Calculated properties

According to SevenNet-0 (machine-learned potential), tetragonal ordered HgSn$_{0.5}$Si$_{0.5}$Sb$_{2}$ (space group I$\bar{4}$) has an energy of formation of 0.06 eV per atom.

According to MACE-MPA-0 (machine-learned potential), rhombohedral ordered Mg$_{0.25}$Cd$_{0.5}$Zn$_{0.25}$O (space group R3m) (under +3.6% shear between [0001] and [11$\bar{2}$0]) has an energy relative to the unstrained cell of 0.964 meV/atom and a shear stress of 0.590 GPa.

At the PBEsol+DMFT level, tetragonal TaVPt$_{2}$ (space group P4/mmm) shows a largest lasting moment of a d shell in the paramagnet of 0.420 μB, a largest instantaneous moment of a d shell of 1.927 μB and a mass enhancement of the quasiparticles of 1.254.

At the DFT (PBEsol) level, cubic Ti$_{3}$Sn (space group Pm$\bar{3}$m) (ε_[111] = +1%, uniaxial) shows a density of states within about 0.2 eV of the Fermi level of 1.465 states/eV per atom, an energy relative to the unstrained cell of 1.205 meV/atom and a uniaxial stress, positive in tension of 2.170 GPa.

At the HSE06 hybrid DFT level, KAuC2 (space group P4/mmm) shows an energy of formation of 0.15 eV per atom.

At the r2SCAN meta-GGA level, zinc-blende AlP (-1.5% equibiaxial strain in (111)) (remark: without LO-TO splitting) shows a top optical phonon of 453 cm⁻¹. Measurements on unstrained AlP (sphalerite, F-43m) find a zone-centre TO phonon of 439 cm⁻¹ (298 K).

According to PET-OMAD-S (machine-learned potential), cubic TaTiW$_{2}$ (space group Fm$\bar{3}$m) has a shear modulus (Hill average) of 41.95 GPa, a Young's modulus (Hill average) of 117.8 GPa, an elastic constant C11 of 261.2 GPa, an elastic constant C12 of 178.2 GPa, an elastic constant C44 of 42.23 GPa and a Poisson's ratio (Hill average) of 0.405.

At the DFT (PBEsol) level, BaAlGaSiSe6 (space group P1) shows a bulk modulus of 31 GPa.

At the SCAN level, hexagonal Ti$_{4}$PdInC$_{2}$ (space group P$\bar{6}$m2) shows a density of states within about 0.2 eV of the Fermi level of 0.663 states/eV per atom.

At the mBEEF level, trigonal BaMgAsH (space group P3m1) shows a mean electron mass of 0.43 electron masses.

At the rVV10 level, BF2 (space group P21/c) (at 2 GPa) shows a lowest optical phonon at the zone centre (negative if imaginary) of 39.25 cm⁻¹.

At the MACE-MPA-0 (machine-learned potential) level, tetragonal Mo$_{5}$Ru$_{3}$ (space group P4/mmm) shows a volume of 15.0 Å³ per atom.